Formula & Space group & System & Functional & Remark & ΔE$_{sub}$ [eV] \\
\hline
Nb$_7$Au & P4/mmm, No. 123 & Ta incorporated on the Nb sublattice (site 3 of 3), sublattice concentration 1/28 & rev-vdW-DF2 & doubtful: it includes the strain energy of another functional's geometry & 0.0 \\